Ni8B3C (P422), ε_biax = +2.4% in the (110) plane, all other strains zero
functional: SevenNet-l3i5 (machine-learned potential)
strain-induced change in total energy: 15.62 meV/atom
avg. in-plane stress (+ = tension): 11.08 GPa

NpRh2Ge2 (I4/mmm), +4.5% axial strain along [001] at fixed cross-section
functional: MACE-MPA-0 (machine-learned potential)
strain-induced change in total energy: 18.43 meV/atom
σ (uniaxial, tension positive): 6.638 GPa

K2CuAuCl6 (I4/mmm), ε_biax = +1.5% in the (001) plane, all other strains zero
functional: r²SCAN
strain-induced change in total energy: 1.473 meV/atom
avg. in-plane stress (+ = tension): 0.769 GPa

ordered Sn0.5Si0.375Ge0.125 (P3m1), under biaxial strain of +1.5% in the (0001) plane
functional: PET-OMAD-S (machine-learned potential)
strain-induced change in total energy: 4.285 meV/atom
avg. in-plane stress (+ = tension): 1.636 GPa

C8H12N4 (P-1), +2.4% axial strain along [001] at fixed cross-section
functional: rVV10
strain-induced change in total energy: 0.293 meV/atom
σ (uniaxial, tension positive): 0.405 GPa

Cu2Ni3Sn2 (C2/m), ε_biax = +1.5% in the (001) plane, all other strains zero
functional: PET-OMat-S (machine-learned potential)
strain-induced change in total energy: 4.835 meV/atom
avg. in-plane stress (+ = tension): 3.094 GPa

Na2Al2As3 (P21/c), under biaxial strain of -1.2% in the (010) plane
functional: PBEsol
strain-induced change in total energy: 1.615 meV/atom
avg. in-plane stress (+ = tension): -0.974 GPa

TaWS2Te2 (P3m1), ε_biax = -3.6% in the (0001) plane, all other strains zero
functional: r²SCAN+D3(BJ)
strain-induced change in total energy: 28.73 meV/atom
avg. in-plane stress (+ = tension): -6.063 GPa

ordered Ga0.4Al0.6P (Cm), under uniaxial strain of +1.5% in the [100] direction
functional: GFN1-xTB (tight binding)
strain-induced change in total energy: 1.753 meV/atom
σ (uniaxial, tension positive): 1.713 GPa

In3ScO6 (R-3), strained +1.8% in shear between [11-20] and [0001]
functional: PBEsol
strain-induced change in total energy: 0.847 meV/atom
shear stress τ: 1.152 GPa

Ca2NiN2 (I4/mmm), strained +2.4% in shear between [001] and [110]
functional: PET-OMat-S (machine-learned potential)
strain-induced change in total energy: 0.860 meV/atom
shear stress τ: 0.714 GPa

ordered Sr0.25Ca0.75Cu (P3m1), under uniaxial strain of -2% in the [1-100] direction
functional: PET-OMAD-S (machine-learned potential)
strain-induced change in total energy: 1.697 meV/atom
σ (uniaxial, tension positive): -1.001 GPa

Ti3Te4 (R-3), under biaxial strain of -2% in the (0001) plane
functional: HSE06
strain-induced change in total energy: 2.567 meV/atom
avg. in-plane stress (+ = tension): -0.826 GPa

Zr6IrSb2 (P-62m), under biaxial strain of +2.4% in the (0001) plane
functional: MACE-MPA-0 (machine-learned potential)
strain-induced change in total energy: 13.64 meV/atom
avg. in-plane stress (+ = tension): 4.036 GPa

ordered CdSe0.8Te0.2 (R3m), ε_biax = +1% in the (11-20) plane, all other strains zero
functional: Stillinger-Weber (force field)
strain-induced change in total energy: 2.148 meV/atom
avg. in-plane stress (+ = tension): 1.172 GPa

La2Pt4InSi3 (P-4m2), under biaxial strain of +2% in the (001) plane
functional: MACE-MPA-0 (machine-learned potential)
strain-induced change in total energy: 5.093 meV/atom
avg. in-plane stress (+ = tension): 2.082 GPa

Hf2Zr2S5Se3 (Pm), strained +3% in shear between [100] and [010]
functional: PET-OMAD-S+D3(BJ) (machine-learned potential)
strain-induced change in total energy: 2.968 meV/atom
shear stress τ: 1.512 GPa

LaSc3O6 (Imm2), -1% biaxial strain in the (010) plane
functional: SevenNet-0+D3(BJ) (machine-learned potential)
strain-induced change in total energy: 2.509 meV/atom
avg. in-plane stress (+ = tension): -3.224 GPa

zincblende GaSb, under biaxial strain of -1.6% in the (001) plane
functional: PBEsol
strain-induced change in total energy: 4.243 meV/atom
avg. in-plane stress (+ = tension): -1.391 GPa

D019 Fe3Ga (P63/mmc), -1.5% biaxial strain in the (0001) plane
functional: CHGNet 0.3.0 (machine-learned potential)
strain-induced change in total energy: 3.213 meV/atom
avg. in-plane stress (+ = tension): -2.870 GPa

NbCo2 (P63/mmc), under uniaxial strain of -1% in the [0001] direction
functional: MACE-MPA-0 (machine-learned potential)
strain-induced change in total energy: 0.667 meV/atom
σ (uniaxial, tension positive): -1.677 GPa

SrScAg2Ga2 (P-3m1), under uniaxial strain of +2.25% in the [0001] direction
functional: SevenNet-0 (machine-learned potential)
strain-induced change in total energy: 1.520 meV/atom
σ (uniaxial, tension positive): 0.926 GPa

FePd4Ni4 (I4/mmm), -3% biaxial strain in the (110) plane
functional: EAM (force field)
strain-induced change in total energy: 11.42 meV/atom
avg. in-plane stress (+ = tension): -5.150 GPa

MgHg4S2Se3 (R3m), under biaxial strain of -0.75% in the (0001) plane
functional: r²SCAN
strain-induced change in total energy: 0.866 meV/atom
avg. in-plane stress (+ = tension): -0.637 GPa